r2SCAN meta-GGA run on CsAsSe₃(001) surface in P2₁, monoclinic finished: adsorption energy of whole H2 in r2SCAN = -0.06 eV
r2SCAN meta-GGA run on NaAu₉Zn₃(001) surface in C2/m, monoclinic finished: adsorption energy of whole H2 in r2SCAN = -0.07 eV
r2SCAN meta-GGA run on fergusonite LaNbO₄(010) surface finished: adsorption energy of whole H2 in r2SCAN = -0.11 eV
r2SCAN meta-GGA run on BiIr₂O₆(0001) surface in P3̄1m, trigonal finished: adsorption energy of whole H2 in r2SCAN = -0.06 eV
r2SCAN meta-GGA run on PrYMg₆(011̄8) surface in R3̄m, rhombohedral finished: adsorption energy of whole H2 in r2SCAN = -0.25 eV
r2SCAN meta-GGA run on Sc₉Ga₃O₂(101̄1) surface in P3̄m1, trigonal finished: adsorption energy of whole H2 in r2SCAN = -0.40 eV
r2SCAN meta-GGA run on Yb₄Ni₂C₅(101) surface in Pmm2, orthorhombic finished: adsorption energy of whole H2 in r2SCAN = -0.19 eV
r2SCAN meta-GGA run on Ba₂SrWO₆(110) surface in C2/m, monoclinic finished: adsorption energy of whole H2 in r2SCAN = -0.19 eV
r2SCAN meta-GGA run on ErAgAs₂(102) surface in P4/nmm, tetragonal finished: adsorption energy of whole H2 in r2SCAN = -0.18 eV
r2SCAN meta-GGA run on ErCuAs2 in P4/nmm, (102) surface finished: adsorption energy of whole H2 in r2SCAN = -0.19 eV
r2SCAN meta-GGA run on Y₂AsS(101̄4) surface in R3̄m, rhombohedral finished: adsorption energy of whole H2 in r2SCAN = -0.18 eV
r2SCAN meta-GGA run on Gd₃BiO₃(100) surface in C2/m, monoclinic finished: adsorption energy of whole H2 in r2SCAN = -0.11 eV
r2SCAN meta-GGA run on Sc₄SbTe₃(100) surface in I4/mmm, tetragonal finished: adsorption energy of whole H2 in r2SCAN = -0.21 eV
r2SCAN meta-GGA run on Ruddlesden–Popper Sr₄V₃O₁₀(001) surface finished: adsorption energy of whole H2 in r2SCAN = -0.10 eV
r2SCAN meta-GGA run on RhCu₆(0001) surface in R3̄m, rhombohedral finished: adsorption energy of whole H2 in r2SCAN = -0.37 eV
r2SCAN meta-GGA run on Sc6Ga2O in P-3m1, (20-21) surface finished: adsorption energy of whole H2 in r2SCAN = -0.21 eV
r2SCAN meta-GGA run on PrTaO₄(100) surface in P2₁/c, monoclinic finished: adsorption energy of whole H2 in r2SCAN = -0.12 eV
r2SCAN meta-GGA run on Sr₂ZnSn₃(101̄4) surface in P6₃/mmc, hexagonal finished: adsorption energy of whole H2 in r2SCAN = -0.11 eV
r2SCAN meta-GGA run on ordered Mg₀.₅Zn₀.₅Te₀.₅Se₀.₅(112̄0) surface in R3m, rhombohedral finished: adsorption energy of whole H2 in r2SCAN = -0.12 eV
r2SCAN meta-GGA run on Ba₂ZnS₃(013) surface in Pnma, orthorhombic finished: adsorption energy of whole H2 in r2SCAN = -0.09 eV
r2SCAN meta-GGA run on Pu₂Al₃Si₄(101) surface in Cmce, orthorhombic finished: adsorption energy of whole H2 in r2SCAN = -0.15 eV
r2SCAN meta-GGA run on MnCo₂Ga₄(011̄5) surface in R3̄m, rhombohedral finished: adsorption energy of whole H2 in r2SCAN = -0.53 eV
r2SCAN meta-GGA run on Sc₂CoSn₆(010) surface in Cmmm, orthorhombic finished: adsorption energy of whole H2 in r2SCAN = -0.23 eV
r2SCAN meta-GGA run on Sc₃TiO₆(0001) surface in R3̄, rhombohedral finished: adsorption energy of whole H2 in r2SCAN = -0.15 eV
r2SCAN meta-GGA run on Ba₃Si₂As₄(010) surface in C2/c, monoclinic finished: adsorption energy of whole H2 in r2SCAN = -0.13 eV
r2SCAN meta-GGA run on Ta₈Os(110) surface in I4/mmm, tetragonal finished: adsorption energy of whole H2 in r2SCAN = -0.26 eV
r2SCAN meta-GGA run on Ca3Ag3In8 in Immm, (100) surface finished: adsorption energy of whole H2 in r2SCAN = -0.11 eV
r2SCAN meta-GGA run on ZnSn₂As₃(010) surface in Cc, monoclinic finished: adsorption energy of whole H2 in r2SCAN = -0.05 eV
r2SCAN meta-GGA run on ordered Mg₀.₂₅Hg₀.₇₅S(102) surface in I4̄2m, tetragonal finished: adsorption energy of whole H2 in r2SCAN = -0.13 eV
r2SCAN meta-GGA run on YZr2N3 in Immm, (010) surface finished: adsorption energy of whole H2 in r2SCAN = -0.10 eV
r2SCAN meta-GGA run on BaPdGe in P213, (110) surface finished: adsorption energy of whole H2 in r2SCAN = -0.08 eV
r2SCAN meta-GGA run on Zr₃V₃C(111) surface in Fd3̄m, cubic finished: adsorption energy of whole H2 in r2SCAN = -0.20 eV